Computed values

compound; space group; system; functional; remark; result
TiN; Fm-3m; randomly distributed substitutional H on N sites, 5.8 per 100 lattice sites, or 12% of the N sites, atoms at rest, averaged over directions; LDA + Kubo-Greenwood on PBEsol geometries; not checked against measurements; "residual resistivity 68.7 μΩ cm; residual resistivity per defect concentration 12 μΩ cm per % of sites"
one Mo adatom on free-standing monolayer 1H-MoS2 with two S vacancies, one per face at the closest possible separation, under 6% biaxial tensile strain; -; where it lands; r²SCAN+rVV10; the spin state depends on the k-mesh; "Hirshfeld moment of Mo 0.50 μB; net spin moment 0 μB"
non-crystalline SiC hydrogenated to 42 at.% H (cell formula Si40C44H60); -; reaction Si-Si + NH3 → Si-NH2 + H-Si of one molecule with one Si-Si bond, at one 2.33 Å bond picked as typical, with the attacked Si bonded to 1 H, 1 C and 2 Si, and the leaving Si to 3 C and 1 Si at angles of 99°, 103° and 114° to the bond; r²SCAN+rVV10; "this method missed its lab check on reaction energies; the glass is a bond-switching model; other bonds change too"; reaction energy (from the free gas and the empty glass, negative if favourable) 1.49 eV
isolated neutral Zr–Pd atom pair; -; lowest electronic state found, relative to the separate atoms; scalar-relativistic r²SCAN; not checked against measurements; "interaction energy (0.3 Å apart) 10879.4 eV; interaction energy (0.35 Å apart) 7438.4 eV; interaction energy (0.4 Å apart) 5221.7 eV; interaction energy (0.45 Å apart) 3672.4 eV; interaction energy (0.5 Å apart) 2665.3 eV; interaction energy (0.6 Å apart) 1515.0 eV"
subsurface O interstitial in Rh(100); -; the most weakly bound atom of an adsorbed layer of 10.4 O atoms/nm² (6 per cell), with the others left on the surface, most stable site up to 2.15 Å deep; rev-vdW-DF2; the layer reconstructs the surface, and other reconstructions may be lower; "height of O above the clean surface's top atoms -0.33 Å; distance from O to the nearest Rh 1.97 Å; distance from O to the nearest other O of the layer 2.74 Å; Bader charge of O -0.90 e"
the gas-phase reaction AlH2Et → AlH3 + C2H4; -; -; PBE0-D3(BJ); not checked against measurements; "reaction enthalpy at 298 K 134.9 kJ/mol; reaction entropy at 298 K and 1 bar 122 J/(mol K)"
MoO(acac) adsorbed on the Mo(111) surface; -; acac: acetylacetonate; optB88-vdW//rev-vdW-DF2; the same calculation in rev-vdW-DF2 missed its lab check; formation energy (against Mo(s), CH4(g), H2O(g) and H2(g)) 0.76 eV
InGaZnO4 (amorphous, low density, 5.53 g/cm³); -; "O atom (neighbours Ga at 1.87 Å (which has 4 O), Zn at 1.95 Å (3 O), Zn at 2.05 Å (4 O), In at 2.38 Å (6 O); 3.64 Å from the defect) at an O vacancy holding one H (charge -1; as H on metal; the missing O was bonded to 1 Ga and 2 Zn; nearest metals Ga at 1.8 Å, Zn at 2.1 Å, Zn at 2.6 Å, In at 2.9 Å and Ga at 3.1 Å)"; HSE06 on r²SCAN geometries; "such values missed their lab check; a learned potential made the glass; the structure isn't a minimum in HSE06; it may ionize in a larger cell; metals trap two of the electrons, and in HSE06 such forms are almost never as stable as charge +1; includes a lasting rearrangement of the glass; the sign means little, as η is near 1"; "quadrupole coupling C_Q of ¹⁷O -1.80 MHz; field-gradient asymmetry η 0.97"
silanol-terminated SiO2(101) in the α-cristobalite structure, αOH = 4.9 OH/nm² (single silanols only); -; "reaction O-SiMe3* + NH2 → O-SiMe2(CH2)* + NH3 (hydrogen abstraction by a radical; following O-H* + SiMe3(NMe2) → O-SiMe3* + HNMe2; the grafted Si is bonded to one O of the surface), 1.63 nm² cell"; HSE06-D3(BJ)//r²SCAN+rVV10; "not checked against measurements; depends on whether the radical takes a hydrogen bond"; "activation barrier (from the adsorbed state) 0.69 eV; transition-state energy (relative to the separated reactants) 0.23 eV; reverse barrier (from the adsorbed products) 0.72 eV"
pyrite-type RhSe2; -; r2SCAN structure; PBEsol + Boltzmann transport with a constant mean free path; not checked against measurements; "transverse orbital magnetoresistance Δρ/ρ (averaged over three axes, with field times mean free path at 100 T nm) 2.0 %; transverse orbital magnetoresistance Δρ/ρ (averaged over three axes, with field times mean free path at 1000 T nm) 36 %; longitudinal orbital magnetoresistance Δρ/ρ (averaged over three axes, with field times mean free path at 100 T nm) 1.0 %; longitudinal orbital magnetoresistance Δρ/ρ (averaged over three axes, with field times mean free path at 1000 T nm) 20 %"
single Al atom on freestanding h-BN monolayer with a 21.8° tilt grain boundary of pentagon-heptagon (5-7) pairs containing N-N bonds; -; -; HSE06+rVV10 on r²SCAN+rVV10 geometries; the same calculation in r2SCAN+rVV10 missed its lab check; "binding energy (at its deepest site, against the free atom, positive if bound) 2.21 eV; energy relative to an adatom on the pristine sheet (at its deepest site) -1.89 eV"
otherwise chlorine-terminated Si(001)-2×1 surface; -; reaction CH3* + H* → CH4(g) (recombinative desorption) at the two atoms of one dimer (Si-CH3 and Ge-H), 2.36 nm² cell; RPBE//r²SCAN+rVV10; "r2SCAN+rVV10 missed its lab check on barriers; a higher saddle may lie on the way; other bonds change too; the surface rearranged as it relaxed"; "activation barrier 2.26 eV; reverse barrier (from the adsorbed products) 1.14 eV"
nitrided SiO2 on Si(001); -; "N atom (bonded to 3 Si at 1.72 to 1.80 Å; 3.5 Å from the defect's centre; 0.4 Å into the amorphous SiO2 from the interface) at a Si dangling bond (backed by three Si) (charge 0; spin moment 1 μB; 1.4 Å into the Si from the interface) in a stack"; r²SCAN ΔSCF on HSE06 geometries; "atoms' shifts narrowly missed their lab check; one small model of the interface; the mean of any spin-split line"; core-level N 1s binding-energy shift (relative to the same atom without the defect) -0.03 eV
one Li atom on free-standing pristine graphene, at 6% biaxial tension; -; -; r²SCAN+rVV10; not checked against measurements; barrier to pass through the sheet from where it lands 5.07 eV
gas-phase reaction Al(CH3)Cl2 → AlCl + CH3Cl; -; -; transition-state theory on r²SCAN-D4//PBE0-D3(BJ) with Lindemann falloff; "the same calculation in ωB97M-V missed its lab check on main-group rates; the program warned about an electronic state"; log10 of the rate constant in s⁻¹ (300 °C, in 100 Pa of N2) -24.0
t-phase ZrO2 (space group P42/nmc) with 3.12 cation% Al and 3.12 cation% Ta; -; stress-free, one quasi-random Zr30AlTaO64 cell; r²SCAN+rVV10; -; "effective coordination number of Al 4.0; mean bond length of Al 1.832 Å; effective coordination number of Zr 6.5; mean bond length of Zr 2.147 Å; effective coordination number of Ta 5.2; mean bond length of Ta 1.981 Å"
the reaction AlHCl2* → AlHCl* + Cl* on Co(0001); -; -; rev-vdW-DF2; the path may not begin at the reactant's pose; "Al-Cl distance in the transition state (breaking bond) 2.96 Å; magnitude of the transition state's imaginary frequency (rigid slab) 22 cm-1; net Bader charge on the adsorbate in the transition state -0.02 e; zero-point correction to the forward barrier 0.00 eV"
t-ZrO2:Zn (P42/nmc) with 3.12% Zn on the cation sublattice and 1.56% charge-compensating V_O on the O sublattice; -; stress-free, one quasi-random Zr31ZnO63 cell; DFT (LDA); the same calculation in r2SCAN+rVV10 missed its lab check; energy relative to the polar Pca21 phase -4.8 meV per formula unit
Ru; P63/mmc; in shear on (10-10) along [-12-10], other stresses relaxed; DFT (r2SCAN); "not checked against measurements; in r2SCAN an instability sets in before the peak"; engineering shear strain at the peak stress 17.5 %
sinoite (Si2ON2); -; fluorine at an interstitial site; DFT (r2SCAN); -; distance from the F atom to its nearest neighbour, Si (charge -1) 1.76 Å
surface dissociation step CHNH2* + * → CHNH* + H* on Co/Si-terminated CoSi2(110); -; -; harmonic transition-state theory on rev-vdW-DF2; this method missed its lab check on barriers; "log10 of the forward rate constant in s⁻¹ (200 °C) 5.3; log10 of the forward rate constant in s⁻¹ (300 °C) 6.7; log10 of the forward rate constant in s⁻¹ (400 °C) 7.6; log10 of the backward rate constant in s⁻¹ (300 °C, per site at unit coverages) 4.5"
reaction CuI* + Zn* → ZnI* + Cu* on Cu(111); -; -; RPBE//rev-vdW-DF2; no saddle, and the path may rise further; energy of the proposed path's top above the separately adsorbed reactants 0.17 eV
polar o-HfO2 with 6.25% of the cations replaced by Al and 1.56% of the O sites left vacant as compensation; -; (001) film at -3% biaxial strain, one quasi-random Hf30Al2O63 cell; DFT-PBEsol; not checked against measurements; "mean static permittivity (at fixed strain) 22.2; static permittivity normal to the film (at fixed strain) 26.2; mean optical permittivity 5.07; static permittivity along the long axis a (at fixed strain) 18.7; static permittivity along b (at fixed strain) 21.8; static permittivity along the polar axis c (at fixed strain) 26.2"
GaN:La (33.3 cat%), layered hexagonal structure with the layers fixed flat; -; clamped to the wurtzite phase's (0001) plane at +3% biaxial strain, one quasi-random Ga32La16N48 cell; DFT (r2SCAN); not checked against measurements; energy relative to the wurtzite film 255.1 meV per formula unit